{"compound": "SiC", "space_group": "F-43m", "system": "substitutional Nb on the Si site at the Si-core 30° Shockley partial, Burgers vector 1/6⟨112⟩, line along ⟨110⟩, glide plane (111), core structure: glide set, with its core atoms paired along the line, one defect per 12.3 Å of line", "method": "DFT-r2SCAN", "remark": "this method missed its lab check in Si", "binding energy to the dislocation (positive if they attract, charge +1) [eV]": 0.73}